Formula  Symmetry  Case  Method  Remark  Result  lab value
Bi2Li5Cs  P3m1  -  optB88-vdW  -  volume 29 Å³/atom  -
Ca3SeC3  P-6m2  -  rev-vdW-DF2  -  calculated band gap 1.1 eV  -
CuRhZrSc  F-43m  at 3 GPa  DFT-PBEsol  -  lowest optical phonon at the zone centre (negative if imaginary) 96.09 cm⁻¹  -
TiLi2Cl6  R-3  -  r²SCAN+D3(BJ)  without LO-TO splitting  highest zone-center phonon 386 cm-1  -
AgSbO2  C2/c  on the lattice of NaSbO2  PBEsol+D3(BJ)  -  calculated band gap 1.1 eV  -
ZrNbTa2Ge2  P4mm  -  HSEsol  -  density of states within about 0.2 eV of the Fermi level 0.312 states/eV per atom; elastic constant C11 217.2 GPa; elastic constant C12 246.2 GPa; elastic constant C13 94.32 GPa; elastic constant C33 387.7 GPa; elastic constant C44 49.96 GPa  -
AlB2As3  P3m1  -  DFT (r2SCAN)  -  lattice constant a 3.580 Å; lattice constant c 8.991 Å; density 4.550 g/cm³; mean distance to the nearest neighbour 2.131 Å  -
Mn2GeS4  I-42m  -  PBEsol+U  -  largest spin moment on one atom 4.345 μB  Mn2GeS4 (orthorhombic, Pnma): ordered moment = 4.7 μB (for Mn, 4.2 K)